Simulation summary

Compound & Symmetry & Case & Theory & Remark & Result & experiment \\
\hline
W2MoCrC4 & Pmm2 & - & MACE-MPA-0 (machine-learned potential) & - & heat of formation 0.0 eV/atom & - \\
intermetallic Fe$_5$Mn$_3$ & Cmmm & - & PBE & doubtful & heat of formation 0.1 eV/atom & - \\
ThAu2Al2 & P4/nmm & +1.5% biaxial strain in the (110) plane, other dimensions held & r²SCAN & without LO-TO splitting & highest optical phonon frequency at Γ 316 cm^-1 & - \\
magnesium tin nitride & R3m & - & PW91 & - & mean atomic volume 15 Å^3/atom & - \\
ordered Sn$_{0.25}$Si$_{0.25}$Ge$_{0.5}$ & Cm & uniaxial ε_[100] = +2%, ε$_⊥$ = 0 & PET-OMat-S+D3(BJ) (machine-learned potential) & - & energy relative to the unstrained structure 3.555 meV atom⁻¹; uniaxial stress (tension positive) 2.249 GPa & - \\
scandium gallium nitride (Sc$_2$GaN$_3$) & I4/mmm & - & SCAN & - & theoretical electronic band gap 0.9 eV & - \\
rock-salt AlAs & Fm-3m & - & PBEsol & - & DOS within ~0.2 eV of E$_F$ 0.400 states/eV per atom; mean Fermi speed 7.562 10⁵ m/s; ΔE relative to the ZB phase 205.4 meV atom⁻¹ & - \\
In$_2$GeSiO$_7$ & Cm & (001) biaxial strain, ε = -2% & PBEsol & - & theoretical electronic band gap 2.5 eV & - \\
Zn6S2Se3Te & Cm & - & PBEsol & - & mean atomic volume 22 Å^3/atom & - \\
matlockite (PbFCl) & P4/nmm & pressurized to 6 GPa & PBEsol & - & static ε$_r$ 22 & - \\
niobium manganese germanide (NbMnGe) & P$\bar{6}$2m & - & LAK & doubtful: it includes the strain energy of another functional's geometry & heat of formation -0.2 eV/atom & - \\
ordered Hf$_{0.5}$Ti$_{0.5}$O$_2$ & Pmc2$_1$ & (100) biaxial strain, ε = +0.75% & AM05 & - & reciprocal of the direction-averaged inverse hole effective mass 3.402 m0 & - \\
MgCdZn2S4 & P3m1 & +1% biaxial strain in the (0001) plane, other dimensions held & PBEsol & without LO-TO splitting & highest optical phonon frequency at Γ 370 cm^-1 & - \\
Ba2NbSnO6 & I4/m & - & PBEsol & - & DOS within ~0.2 eV of E$_F$ 0.185 states/eV per atom & - \\
W2S3Se & P-6m2 & P-6m2 order with 15% unlike pairs & SevenNet-0 (machine-learned potential) & doubtful: it includes the strain energy of another functional's geometry & ΔE relative to the P3m1 configuration 4.201 meV atom⁻¹ & - \\
Sn$_3$C$_5$Si$_4$ & P3m1 & - & PBEsol & - & mass per unit volume 4.982 g/cc; mean nearest-neighbour distance 2.010 angstrom; lattice constant a 3.034 angstrom; c 22.10 angstrom; mean C-site bond distance (CN = 4) 1.941 angstrom & - \\
TaWSi$_2$C$_4$ & P3m1 & (0001) biaxial strain, ε = -0.8% & PET-OMat-S (machine-learned potential) & - & energy relative to the unstrained structure 1.942 meV atom⁻¹; mean biaxial stress (tension positive) -3.157 GPa & - \\
PbSi3Ge4 & P3m1 & -1.5% biaxial strain in the (0001) plane & PBEsol & - & mean atomic volume 23 Å^3/atom & - \\
tantalum silicide (TaSi) & Fm$\bar{3}$m & - & PBE & without LO-TO splitting & highest optical phonon frequency at Γ 356 cm^-1 & - \\
bismuth antimonate & Cmmm & (001) biaxial strain, ε = +0.8% & LDA & - & reciprocal of the direction-averaged inverse hole effective mass 0.693 m0; energy relative to the unstrained structure 1.420 meV atom⁻¹; mean biaxial stress (tension positive) 1.978 GPa & - \\
NaTiNCl & R3m & - & PBEsol & - & theoretical electronic band gap 0.0 eV & - \\
Si2CGe & P3m1 & - & PBEsol & - & heat of formation 0.3 eV/atom & - \\
indium(III) nitride & F$\bar{4}$3m & - & GFN1-xTB (tight binding) & - & G$_{Hill}$ 30.86 GPa; Young's modulus (Voigt–Reuss–Hill average) 81.72 GPa; elastic stiffness coefficient c$_{11}$ 110.5 GPa; elastic stiffness coefficient c$_{12}$ 60.89 GPa; elastic stiffness coefficient c$_{44}$ 35.73 GPa & - \\
ordered AlP$_{0.5}$As$_{0.5}$ & R3m & - & GFN1-xTB (tight binding) & - & mean atomic volume 22 Å^3/atom & - \\
silicon carbide & P6$_3$/mmc & - & SCAN & doubtful: it includes the strain energy of another functional's geometry & relative energy vs. the Pm polymorph -151.0 meV atom⁻¹ & - \\
CaSc2FeO6 & R-3 & - & PBEsol & - & mean atomic volume 12 Å^3/atom & - \\
NaCl-type silver monofluoride & - & - & r²SCAN & without LO-TO splitting & highest optical phonon frequency at Γ 197 cm^-1 & zone-centre TO phonon = 5.1 THz (NaCl structure) \\
cadmium indium aluminum oxide (CdInAlO$_4$) & R3m & - & LDA & - & mean atomic volume 12 Å^3/atom & - \\
L12 triiron aluminide & Pm$\bar{3}$m & FM ordering & AM05 & - & magnetic moment per atom 1.7 μ_B/atom & Fe3Al (Fm-3m): saturation moment per atom = 1.3 μB \\
lutetium indium nitride (Lu$_3$InN$_4$) & I4/mmm & - & PET-OMAD-S (machine-learned potential) & - & frequency of the lowest Γ-point optical mode (negative values denote imaginary frequencies) 111.6 cm^-1 & - \\
ordered Mg$_{0.5}$Zn$_{0.5}$O & R$\bar{3}$m & +2% uniaxial strain parallel to [0001] & PBEsol+D3 & - & mean atomic volume 10 Å^3/atom & - \\
MoSSe & P$\bar{6}$m2 & (0001) biaxial strain, ε = +0.8% & PBE+D3(BJ) & - & frequency of the lowest Γ-point optical mode (negative values denote imaginary frequencies) 31.88 cm^-1 & - \\